Simulation summary

1. thermal ALD of Ni on Ni(111) from Ni(EtCp)2, then N2O, doses: 10 Pa for 2 s then 100 Pa for 10 s, with 5 s purges: a mean-field microkinetic model on rev-vdW-DF2 (worse than guessing on published processes) (remark: this model missed its lab check; may miss an oxide, with no Hubbard U; the model has no sink for the precursor's carbon, so any that stays limits growth; no growth of Ni, with solid C favoured; that may be false, as this functional puts deposition too far uphill; not yet steady) net areal density of Ni atoms added per cycle at 200 °C 0.14 atoms/nm²